Simulation summary

- TiAlN (I-4m2), neutral Ti-on-Al antisite, 30-atom cell, from the pure elements: HSE06 (remark: doubtful: it includes the strain energy of another functional's geometry) energy of formation -2.15 eV
- Zn2CrAl3O8 (R-3m), neutral Cr-on-Zn antisite, 28-atom cell, from the pure elements: rSCAN (remark: doubtful: it includes the strain energy of another functional's geometry) energy of formation 1.14 eV
- CrAl$_7$ (Fm-3m), N$_{i}$ (q = 0), 32-atom cell, Al-rich: HSE06 (remark: doubtful: it includes the strain energy of another functional's geometry) energy of formation -0.24 eV
- Ga$_6$PSb$_5$ (P3m1), V$_{Sb}$ (q = 0) (site 2 of 5), 36-atom cell, from the pure elements: LDA (remark: doubtful: it includes the strain energy of another functional's geometry) energy of formation 3.11 eV